Q: What does B3LYP-D4/C-PCM give for the second intermediate in the aqueous cleavage of the Si-O bond of SiF3-OSn(OH)3 (a cluster model of a silicate of Sn) by HF with H3O⁺ (3 further explicit waters, etchant at 1 mol/L, its parts already together, associative path; at this point: adduct)?
A: The Si–O_LG distance (LG: leaving group) is 1.698 Å.

Q: What does B3LYP-D4/C-PCM give for the second transition state in the aqueous cleavage of the Si-O bond of Si(OH)2-O in the ring Si(OH)2O(SiH2O) (a cluster model of strained SiO2) by two HF (3 further explicit waters, etchant at 1 mol/L, its parts already together, associative path; at this point: Si-O breaks and 3 H transfers)?
A: The Si–O_LG distance (LG: leaving group) is 1.968 Å and the imag. freq. (abs. value) is 541 cm⁻¹.

Q: What does ωB97X-D3(BJ) give for the transition state of the gas-phase ligand exchange Ni(dmap)2 + SiH(CH3)3 → NiH(dmap) + Si(CH3)3(OCH(CH2N(CH3)2)(CH3)) (triplet path; dmap: 1-dimethylamino-2-propoxide)?
A: The incipient Si–O bond distance is 2.16 Å and the Mayer bond order of the developing silicon–oxygen bond is 0.34.

Q: What does B3LYP-D4/C-PCM give for the first transition state in the aqueous cleavage of the Si-O bond of Si(OH)3-OB(OH)2 (a cluster model of borosilicate glass) by H2F3⁻ (3 further explicit waters, etchant at 1 mol/L, associative path; at this point: Si-F forms)?
A: The Si–O_LG distance (LG: leaving group) is 1.657 Å, the imag. freq. (abs. value) is 155 cm⁻¹, the Si···F distance for the bond being formed is 2.255 Å and the angle between the forming bond and the leaving-group bond is 178 degrees.

Q: What does B3LYP-D4/C-PCM give for TS2 (Si–O hydrolysis by H2O, SiO$_{2}$ model cluster SiF$_{3}$-OSi(OH)$_{3}$, aqueous phase) (1 further explicit water, in pure water, associative path; at this point: H transfer)?
A: The Si–O_LG distance (LG: leaving group) is 1.633 Å and the imag. freq. (abs. value) is 60 cm⁻¹.

Task: estimate the ωB97X-D3(BJ) result for the transition structure for formation of HfH$_{2}$(CH$_{3}$O)$_{2}$ and SiH$_{3}$OCH$_{3}$ via gas-phase ligand exchange of HfH(CH$_{3}$O)$_{3}$ with SiH$_{4}$ (on the singlet potential energy surface).
Answer: incipient Si–O bond distance 1.84 Å and Mayer bond order of the developing silicon–oxygen bond 0.60

Task: estimate the B3LYP-D4/C-PCM result for the third transition state for neutral hydrolysis of the Si-O bond of SiF$_{3}$-OSi(OH)$_{3}$, a cluster model of SiO$_{2}$, in pure water (6 further explicit waters, in pure water, associative path; at this point: H transfer).
Answer: Si–O_LG distance (LG: leaving group) 1.852 Å and imag. freq. (abs. value) 462 cm⁻¹

Task: estimate the B3LYP-D4/C-PCM result for the third intermediate along the aqueous H$_{3}$PO$_{4}$ etching pathway of SiO$_{2}$, modeled as Si-O bond cleavage in the SiF$_{3}$-OSi(OH)$_{3}$ cluster (4 further explicit waters, etchant at 1 mol/L, associative path; at this point: adduct).
Answer: Si–O_LG distance (LG: leaving group) 1.894 Å

Task: estimate the B3LYP-D4/C-PCM result for the second transition state in the aqueous cleavage of the Si-O bond of Si(OH)2F-OH by H2PO4⁻ (3 further explicit waters, etchant at 1 mol/L, associative path; at this point: Si-O breaks and H transfer).
Answer: Si–O_LG distance (LG: leaving group) 1.855 Å and imag. freq. (abs. value) 809 cm⁻¹

Q: What does B3LYP-D4/C-PCM give for the second transition state in the aqueous cleavage of the Si-O bond of SiF-O at a bridgehead of the cage Si(OSiH2O)3SiH (a cluster model of SiO2) by HF (3 further explicit waters, etchant at 1 mol/L, associative path; at this point: H transfer)?
A: The Si–O_LG distance (LG: leaving group) is 1.904 Å and the imag. freq. (abs. value) is 376 cm⁻¹.

Q: What does ωB97X-D3(BJ) give for the initial complex of SiH$_{2}$(OCH$_{3}$)$_{2}$ with AlH$_{3}$ on the gas-phase ligand-exchange pathway to SiH$_{3}$OCH$_{3}$ + AlH$_{2}$(CH$_{3}$O) (in the singlet electronic state)?
A: The Si–O distance (bond broken in the reaction) is 1.70 Å, the Si–O Mayer BO (bond cleaved in the reaction) is 0.91, the Al–H distance (bond broken in the reaction) is 1.60 Å, the Al–H Mayer BO (bond cleaved in the reaction) is 0.92, the Si-H internuclear distance for the bond formed in going from reactants to products is 3.01 Å and the Mayer bond order of the Si–H bond formed in the reaction is 0.04.

Q: What does B3LYP-D4/C-PCM give for the intermediate in the aqueous cleavage of the Si-O bond of Si(CH3)(OH)2-OSiH3 (a cluster model of a low-k organosilicate) by HF (1 further explicit water, etchant at 1 mol/L, associative path; at this point: adduct)?
A: The Si–O_LG distance (LG: leaving group) is 1.724 Å, the Si-F bond length (entering group) is 1.746 Å and the angle between the newly formed bond and the leaving-group bond is 166 degrees.

Task: estimate the B3LYP-D4/C-PCM result for the fifth intermediate in the aqueous cleavage of the Si-O bond of SiF3-OAl(OH)3⁻ (a cluster model of a silicate of Al) by OH⁻ (3 further explicit waters, etchant at 1 mol/L, associative path; at this point: adduct) (remark: continuum solvation is poor at so high a charge).
Answer: Si–O_LG distance (LG: leaving group) 1.907 Å

Q: What does ωB97X-D3(BJ) give for the transition structure for formation of HfH$_{4}$ and SiH$_{3}$OCH$_{3}$ via gas-phase ligand exchange of HfH$_{3}$(CH$_{3}$O) with SiH$_{4}$ (on the singlet potential energy surface)?
A: The incipient Si–O bond distance is 1.86 Å and the Mayer bond order of the developing silicon–oxygen bond is 0.55.

Q: What does B3LYP-D4/C-PCM give for the first transition state in the aqueous cleavage of the Si-O bond of Si(OH)3-OSi(CH3)3 (a cluster model of a silylated oxide or low-k film) by water (helped by H3PO4) (3 further explicit waters, etchant at 1 mol/L, associative path; at this point: Si-O forms and H transfer)?
A: The Si–O_LG distance (LG: leaving group) is 1.642 Å, the imag. freq. (abs. value) is 152 cm⁻¹, the Si···O distance for the bond being formed is 2.287 Å and the angle between the forming bond and the leaving-group bond is 84 degrees.

Q: What does B3LYP-D4/C-PCM give for the second saddle point along the reaction coordinate for Si–O cleavage by HF$_{2}$⁻ in water (SiO$_{2}$ modeled as a Si(OH)$_{2}$F-OSiH$_{3}$ cluster) (no further explicit waters, etchant at 1 mol/L, associative path; at this point: Si-O breaks and H transfer)?
A: The Si–O_LG distance (LG: leaving group) is 2.183 Å and the imag. freq. (abs. value) is 181 cm⁻¹.

Q: What does B3LYP-D4/C-PCM give for the first transition state in the aqueous cleavage of the Si-O bond of Si(C6H5)(OH)2-OSiH3 (a cluster model of a low-k film or a silane's monolayer) by water (3 further explicit waters, in pure water, associative path; at this point: Si-O forms)?
A: The Si–O_LG distance (LG: leaving group) is 1.696 Å, the imag. freq. (abs. value) is 80 cm⁻¹, the Si···O distance for the bond being formed is 2.245 Å and the angle between the forming bond and the leaving-group bond is 176 degrees.

Task: estimate the B3LYP-D4/C-PCM result for the second transition state in the aqueous cleavage of the Si-O bond of Si(OH)3-OH by water (1 further explicit water, in pure water, associative path; at this point: Si-O breaks and 2 H transfers).
Answer: Si–O_LG distance (LG: leaving group) 1.795 Å and imag. freq. (abs. value) 612 cm⁻¹

Task: estimate the B3LYP-D4/C-PCM result for the first transition state in the aqueous cleavage of the Si-O bond of Si(OSiH3)2(CH3)-OSiH3 (a cluster model of a low-k organosilicate) by HF with H3O⁺ (3 further explicit waters, etchant at 1 mol/L, its parts already together, associative path; at this point: Si-F forms and 2 H transfers).
Answer: Si–O_LG distance (LG: leaving group) 1.756 Å, imag. freq. (abs. value) 158 cm⁻¹, Si···F distance for the bond being formed 2.057 Å and angle between the forming bond and the leaving-group bond 176 degrees

Q: What does B3LYP-D4/C-PCM give for the transition state in the aqueous cleavage of the Si-O bond of SiH(CH3)2-OSiH3 (a cluster model of a silylated oxide or low-k film) by water (3 further explicit waters, in pure water, direct path with no adduct; at this point: Si-O forms, Si-O breaks and 4 H transfers)?
A: The Si–O_LG distance (LG: leaving group) is 1.978 Å, the imag. freq. (abs. value) is 341 cm⁻¹, the Si···O distance for the bond being formed is 1.836 Å and the angle between the forming bond and the leaving-group bond is 166 degrees.

Q: What does B3LYP-D4/C-PCM give for the intermediate in the aqueous cleavage of the Si-O bond of Si(OSiH3)2F-OSiH3 (a cluster model of SiO2) by F⁻ (3 further explicit waters, etchant at 1 mol/L, associative path; at this point: adduct)?
A: The Si–O_LG distance (LG: leaving group) is 1.675 Å.

Task: estimate the B3LYP-D4/C-PCM result for the first transition state in the aqueous cleavage of the Si-O bond of SiF3-OSi(OH)3 (a cluster model of SiO2) by H3PO4 (no further explicit waters, etchant at 1 mol/L, associative path; at this point: Si-O forms).
Answer: Si–O_LG distance (LG: leaving group) 1.608 Å, imag. freq. (abs. value) 161 cm⁻¹, Si···O distance for the bond being formed 2.221 Å and angle between the forming bond and the leaving-group bond 84 degrees